Computed values

β-Si3N4 (P63/m), interstitial Ar
functional: DD-RSH-CAM
remark: a lower state may be missing; this method missed its lab check
only stable charge: 0.00 e